First-principles data

compound	space group	theory	softest optical mode frequency at q = 0 (negative if unstable) [1/cm]
tetragonal Hg2Cd2Se3Te	P-4m2	r2SCAN	13.05